Calculated properties

the gas-phase dissociative electron attachment e⁻ + HfCl3(hmds) → HfCl3 + hmds⁻, hmds: bis(trimethylsilyl)amido
functional: B2GP-PLYP-D3(BJ)//ωB97X-D3(BJ)
remark: not checked against measurements
thermochemical threshold energy at 0 K: 2.68 eV

gas-phase dissociative electron attachment e⁻ + WO2(OtBu)2 → WO2(OtBu)⁻ + OtBu
functional: B2GP-PLYP-D3(BJ)//ωB97X-D3(BJ)
remark: not checked against measurements
thermochemical threshold energy at 0 K: 3.07 eV